crystal	method	remark	thermochemical reaction threshold ΔE(0 K) [eV]
gas-phase dissociative ionization e⁻ + GaMe3(PMe3) → GaMe3⁺ + PMe3 + 2 e⁻	B2GP-PLYP-D3(BJ)//ωB97X-D3(BJ)	not checked against measurements	9.35
reaction B(SiH$_{3}$)Cl$_{2}$(g) + e⁻ → BCl$_{2}$⁺(g) + SiH$_{3}$(g) + 2e⁻	ωB97M-V//ωB97X-D3(BJ)	not checked against measurements	10.95